Simulation summary

According to HSE06 (partly with r²SCAN force constants) + T-matrix and Boltzmann transport, the Fᵢ defect in α-Ga₂O₃ (R3̄c) (charge -1, no free-carrier scattering, averaged over directions) (remark: the same calculation in r2SCAN missed its lab check on dopants that give free carriers; the defect's scattering is probably a little low) has a defect concentration nd that lowers κL by 10% at room temperature of 1.6e+20 cm⁻³.
According to r²SCAN + T-matrix and Boltzmann transport, the Ir_Si defect in Si (charge -1, no free-carrier scattering) (remark: this method missed its lab check on dopants that give free carriers; rough, as its electronic state depends on the k-points) has a defect concentration nd that lowers κL by 10% at room temperature of 5.2e+17 cm⁻³ and a defect concentration nd that lowers κL by 50% at room temperature of 1.6e+19 cm⁻³.